Simulation summary

r²SCAN predicts that an O atom (bonded to 1 In and 3 Zn; 3.22 Å from the defect) at interstitial H (charge +1; as a hydroxyl; nearest metals In at 2.6 Å, In at 2.7 Å, In at 2.7 Å, Zn at 2.7 Å and Zn at 3.6 Å) in a-InGaZnO4 (low density, 5.24 g/cc) (remark: not checked against measurements; a learned potential made the glass; without the cell's charged background, about 0.2 eV higher per unit of positive charge; with the core hole its sign may differ) has an initial-state O 1s binding-energy shift (relative to its element's mean in the defect-free film) of 0.58 eV and an initial-state O 1s binding-energy shift (relative to the same atom without the defect) of 0.20 eV.
r²SCAN+rVV10 predicts that Mg-doped wurtzite ZnO with Mg on 16.7% of cation sites ((0001) film at +1% biaxial strain, one quasi-random Zn40Mg8O48 cell, lowest unconstrained path found for polarization reversal in 48 formula units) (remark: not checked against measurements) has a switching barrier of 60.0 meV per formula unit.
r²SCAN predicts that Sc-doped tetragonal (P42/nmc) Hf0.5Zr0.5O2 with Sc on 6.25% of cation sites and compensating vacancies on 1.56% of O sites (clamped to the polar phase's (001) plane at -2% biaxial strain, in its own lowest orientation, one quasi-random Hf15Zr15Sc2O63 cell) (remark: not checked against measurements) has a shortest edge of the pseudocubic cell of 4.950 Å, a middle edge of the pseudocubic cell of 5.113 Å and a longest edge of the pseudocubic cell of 5.152 Å.
rev-vdW-DF2 on r²SCAN+rVV10 geometries predicts that one H2 molecule in methylated silica glass (SiCOH) with three Si atoms per methyl group (simulation cell Si30C10O55H30) (at one cell's bottleneck, centred 2.27 Å from the nearest atom of the undisturbed glass, closest contact H to H 2.19 Å) (remark: not checked against measurements; the glass is a bond-switching model; the gas only turns or shifts at the saddle; the top is approximate, as no saddle converged) has a barrier to permeation (highest point of the easiest path through the glass, relative to the free gas) of 0.13 eV and a barrier to diffusion (highest point of the easiest path through the glass, relative to the lowest site) of 0.26 eV.
HSE06 on r²SCAN geometries predicts that an O atom (bonded to 1 In and 3 Ga; to 1 In and 2 Ga without the defect; 3.47 Å from the defect) at an O vacancy (charge +2; the missing O was bonded to 1 In and 2 Ga; nearest metals Ga at 2.4 Å, In at 2.5 Å, Ga at 2.9 Å, Ga at 2.9 Å and Ga at 3.3 Å) in amorphous mixed oxide of indium, gallium and zinc in the atomic proportions 1:4:1 (remark: such values missed their lab check; a learned potential made the glass) has a quadrupole coupling C_Q of ¹⁷O of 3.26 MHz.
transition-state theory on HSE06-D3(BJ)//r²SCAN+rVV10 with a ωB97M-V cluster correction gives the etch step (*Si)3Si(OH) + HBr(g) → (*Si)3SiBr + H2O(g) (HBr replacing OH) on OH-terminated Si(111) (one OH per top-layer Si) (1.15 nm² cell) (remark: r2SCAN+rVV10 missed its lab check on barriers; a higher saddle may lie on the way; the saddle covers only a later part of the step) a log10 of the rate of crossing the barrier in s⁻¹ (from the gas at 1 Torr, per free site, 25 °C) of -1.0, a log10 of the rate of crossing the barrier in s⁻¹ (from the gas at 1 Torr, per free site, 250 °C) of 0.0, a log10 of the rate of crossing the barrier in s⁻¹ (from the gas at 1 Torr, per free site, 600 °C) of 0.6, a log10 of the rate constant of crossing the barrier in s⁻¹ (from the start of the path, 25 °C) of 2.2, a log10 of the rate constant of crossing the barrier in s⁻¹ (from the start of the path, 250 °C) of 6.6 and a log10 of the rate constant of crossing the barrier in s⁻¹ (from the start of the path, 600 °C) of 8.9.
r²SCAN-D4//PBE0-D3(BJ) gives the gas-phase reaction CH3CH(CH3)CH3 → CH3C(CH3)CH3 + H (remark: not checked against measurements) a reaction enthalpy at 298 K of 374.7 kJ/mol.
HSE gives interstitial carbon in 4H-CSi in No. 186 (net spin 2 μB at charge 0 and 1 μB at charge -1, in a metastable form at charge 0) (remark: from an extrapolated curve; such barriers missed their lab check, and real ones can be far lower) a classical capture barrier from the configuration-coordinate curves (hole capture at charge -1) of 1.67 eV.
HSE06-D3(BJ)//r²SCAN+rVV10 gives the reaction O-H* + O-Sn(NMe2)3* → (O)2Sn(NMe2)2* + HNMe2 (later ligand exchange; following O-H* + Sn(NMe2)4 → O-Sn(NMe2)3* + HNMe2; the grafted Sn is bonded to one O of the surface) on OH-terminated amorphous SiO2 (4.1 OH/nm²) (1.45 nm² cell) (remark: not checked against measurements; one patch of a glass that a learned potential made) a reaction energy (to the separated products) of 0.48 eV, a reaction energy (to the adsorbed products, before desorption) of -0.34 eV and a desorption energy of the gaseous product of 0.82 eV.
r²SCAN predicts that the FeB-type TiSi(010) / 4 atomic planes of hcp Ru(0001) / FeB-type TiSi(010) junction (listed from the bottom up, matched at 3:15:3 surface cells, strained by up to 2.1%, each crystal's close-packed rows turned from the last one's by 8° then 8°) (remark: an idealized interface; a lower structure may exist) has an interlayer spacing (between the Ru and the upper TiSi) of 2.08 Å, a shortest Ru-Si distance (between the Ru and the upper TiSi) of 2.32 Å and a shortest Ru-Ti distance (between the Ru and the upper TiSi) of 2.33 Å.
ωB97M-V//PBE0-D3(BJ) gives the gas-phase reaction Hdmap → CH3N(CH3)CH2CHCH2 + H2O (Hdmap: 1-dimethylamino-2-propanol) (remark: this method missed its lab check on main-group barriers) an activation enthalpy at 298 K (one step) of 271.5 kJ/mol.
ωB97M-V//r²SCAN+rVV10 predicts that SiH3(NEt2) adsorbed on Si0.5Ge0.5(100)-(2×1), with one H on each dimer atom (coverage 0.82 per nm², intact) (remark: not checked against measurements; one random arrangement of the alloy) has an adsorption energy (negative if bound) of -0.60 eV.
LAK on r²SCAN geometries predicts that an O atom (bonded to 2 In and 2 Zn; 3.09 Å from the defect) at an O vacancy holding one H (charge -1; as H on metal; the missing O was bonded to 2 In, 1 Ga and 1 Zn; nearest metals Ga at 2.0 Å, In at 2.2 Å, In at 2.2 Å, Zn at 2.3 Å and In at 3.4 Å) in amorphous In-Ga-Zn oxide (In:Ga:Zn = 5:1:3) (remark: such values missed their lab check; a learned potential made the glass; it may ionize in a larger cell; metals trap two of the electrons, and in HSE06 such forms are almost never as stable as charge +1) has a quadrupole coupling C_Q of ¹⁷O of 1.05 MHz.
r²SCAN gives the bcc W(110) / 15.8 O atoms per nm² / bcc W(110) junction (listed from the bottom up, close-packed rows parallel) (remark: this method missed its lab check; an idealized interface) a work of separation (at the weakest cut) of 1.22 J/m².
optB88-vdW//rev-vdW-DF2 gives SiCl(CH3)3/Mo(110) (remark: the same calculation in rev-vdW-DF2 missed its lab check on binding energies) a harmonic free energy of adsorption at 10 Pa (200 °C) of 0.41 eV, a harmonic free energy of adsorption at 10 Pa (300 °C) of 0.65 eV and a harmonic free energy of adsorption at 10 Pa (400 °C) of 0.88 eV.
rev-vdW-DF2 gives CCHCHC(CH)CHC/Ru(0001) (remark: this method missed its lab check) a formation energy (against CH4(g) and H2(g)) of 6.12 eV.
r²SCAN predicts that C on Ge's site next to N on Ge's site in diamond-cubic Ge in Fd-3m (at the measured lattice, charge -3) has a Bader charge of Ge (one atom 2.6 Å from the defect's centre) of 0.33 e, a Bader charge of Ge (one atom 2.7 Å from the defect's centre) of 0.27 e, a Bader charge of Ge (one atom 2.8 Å from the defect's centre) of 0.46 e, a Bader charge of Ge (one atom 3.0 Å from the defect's centre) of 0.11 e, a Bader charge of Ge (mean over 2 atoms 3.3 Å from the defect's centre) of 0.07 e and a Bader charge of Ge (one atom 3.7 Å from the defect's centre) of 0.00 e.
r²SCAN+rVV10 predicts that the reaction HfCl4 → HfCl3* + Cl* at a full inhibitor layer of acetic acid (bound by AcOH → C2H3O2* + ½ H2; 6.8 per nm²) on pristine Co(0001) (1.47 nm² cell) (remark: not checked against measurements; the inhibitors move aside, over an unknown barrier) has a reaction energy (from the separated reactants to the adsorbed products) of -0.96 eV.
ωB97X-D3(BJ) predicts that the vapor-phase conversion of WCl6 and Al(C2H5)3 into W(C2H5)Cl5 and Al(C2H5)2Cl by exchange of ligands has a W-C distance (new bond in the first product) of 2.13 Å, a W-C Mayer bond order (new bond in the first product) of 1.05, a Hirshfeld charge on the W in the first product of 0.56 e, a Al-Cl distance (new bond in the second product) of 2.11 Å, a Al-Cl Mayer bond order (new bond in the second product) of 1.14 and a Hirshfeld charge on the Al in the second product of 0.56 e.
PBE0-D3(BJ)//ωB97X-D3(BJ) gives OH⁻ formation via Ta atom loss upon electron attachment to gas-phase Ta(OH) (remark: not checked against measurements; includes a large, rough spin-orbit shift; an atom's spin-orbit lowering may be too small) a thermochemical threshold energy at 0 K of 3.13 eV.
B2GP-PLYP-D3(BJ)//ωB97X-D3(BJ) predicts that the gas-phase dissociative electron attachment e⁻ + MoOCl(OiPr) → MoCl(OiPr)⁻ + O (remark: not checked against measurements) has a thermochemical threshold energy at 0 K of 5.56 eV.
RPBE predicts that cubic InP in No. 216 (under a constant hydrostatic pressure of 8 GPa, in tension along [111], other stresses relaxed, stress and strain counted from the hydrostatic state) (remark: not checked against measurements) has an ideal tensile strength (first peak of the true stress) of 19.0 GPa and an engineering tensile strain at the peak stress of 22.5 %.
transition-state theory on optB88-vdW//r²SCAN+rVV10 predicts that octylphosphonic acid adsorbed on a-Al2O3 with a surface OH coverage of 7.2 per nm² (2.22 nm² cell, gas at 10 Pa) (remark: not checked against measurements; includes a surface proton's move; one patch of a glass that a learned potential made; the slab has a lower form) has a log10 of the equilibrium fractional coverage by the intact molecule, ignoring reactions (250 °C) of 0.0.
r²SCAN ΔSCF gives an interstitial hydrogen atom adjacent to carbon replacing oxygen in monoclinic HfO2 in No. 14 (charge +3, on the O site with 3 Hf at 2.04 to 2.14 Å, atom: Hf with 6 O at 2.04 to 2.17 Å and 1 C at 2.35 Å, 2.2 Å from the defect) (remark: such values missed their lab check, which had only other elements; the frozen core may make Hf's shifts 10 to 20% too large) a core-level Hf 4f binding-energy shift (relative to the perfect crystal) of 0.69 eV, an initial-state part of the Hf 4f shift (relative to the perfect crystal) of 0.80 eV and a final-state (screening) part of the Hf 4f shift (relative to the perfect crystal) of -0.11 eV.
r²SCAN+rVV10 gives the etch step (*N)3Si(NH2) + HF(g) + NH3(g) → (*N)3SiF + NH3(g) + NH3(g) (HF replacing NH2, with NH3 as the proton's relay) on a-Si3N4 (NH2 areal density = 4.3 nm⁻², NH areal density = 4.3 nm⁻²) (at the Si that starts bonded to N at 1.72, N at 1.75, N at 1.77 and N at 1.77 Å, whose 1.72 Å bond breaks, 1.16 nm² cell) (remark: its edge-sharing tetrahedra may be unusually reactive; one patch of a glass that a learned potential made; one site of one small amorphous model; the surface is metastable, as it has a lower form) a zero-point correction to the reaction energy (from the separated reactants to the separated products) of 0.04 eV.
r²SCAN gives an interstitial aluminum atom in B-Nb2O5 a distance from the Al atom to its nearest neighbour, O (charge +3) of 1.82 Å and a distance from the Al atom to its nearest neighbour, O (charge +2) of 1.83 Å.
r²SCAN+rVV10 gives perovskite CaTiO3 ((111) film at 0% biaxial strain, space group Pnma, pseudocubic axes a ≤ b ≤ c) (remark: not checked against measurements; functionals disagree on whether it's polar; its symmetry isn't settled) an ionic polarization from formal charges of 0.0 μC/cm².
r²SCAN+rVV10 gives an isolated slab with 8 metal-atom layers built from bulk P21/c Hf0.5Zr0.5O2 in the (-101) orientation (Hf and Zr in alternate planes, 1×2 cell, bare) (remark: not checked against measurements) a surface stress along the cell's 5.21 Å edge (positive if tensile) of -3.59 N/m, a surface stress perpendicular to the cell's 5.21 Å edge (positive if tensile) of 1.72 N/m and a magnitude of the shear surface stress along the cell's 5.21 Å edge of 0.00 N/m.
HSE06 (partly with r²SCAN force constants) + T-matrix and Boltzmann transport predicts that chromium replacing aluminum in AlN (charge +1, 2 unpaired electrons, no free-carrier scattering, 1e20 defects/cm³) (remark: the same calculation in r2SCAN missed its lab check on dopants that give free carriers; the defect's scattering is probably a little low; leaves out scattering by the defect's spin or reorientation) has a mean phonon-defect scattering rate from the force-constant change alone (2 THz) of 0.077 ns⁻¹, a mean phonon-defect scattering rate from the force-constant change alone (3 THz) of 0.38 ns⁻¹, a mean phonon-defect scattering rate from the force-constant change alone (4 THz) of 1.1 ns⁻¹, a mean phonon-defect scattering rate from the force-constant change alone (6 THz) of 6.7 ns⁻¹, a mean phonon-defect scattering rate from the force-constant change alone (8 THz) of 28 ns⁻¹ and a mean phonon-defect scattering rate from the force-constant change alone (12 THz) of 24 ns⁻¹.
ωB97M-V//ωB97X-D3(BJ) gives the gas-phase dissociation SnMe3(vinyl)⁺ → SnMe3⁺ + C2H3 (remark: not checked against measurements) a dissociation energy at 0 K of 1.04 eV.
HSE06 ΔSCF on r²SCAN geometries gives an O atom (neighbours Ga at 1.84 Å (which has 4 O), Ga at 1.86 Å (4 O), Zn at 2.02 Å (4 O)) in amorphous Ga-Zn oxide (Ga:Zn = 1:1) (defect-free, quenched sample 2) (remark: not checked against measurements; a learned potential made the glass) a core-level O 1s binding-energy shift (relative to its element's mean in the defect-free film) of 0.24 eV.
harmonic transition-state theory on r²SCAN+rVV10//rev-vdW-DF2 predicts that TiHNF(ads) → TiHN(ads) + F(ads) on TiN(100) with mixed N/Ti termination (remark: the same calculation in rev-vdW-DF2 missed its lab check on barriers) has a log10 of the forward rate constant in s⁻¹ (200 °C) of -8.7, a log10 of the forward rate constant in s⁻¹ (300 °C) of -4.9, a log10 of the forward rate constant in s⁻¹ (400 °C) of -2.2 and a log10 of the backward rate constant in s⁻¹ (300 °C, per site at unit coverages) of 5.7.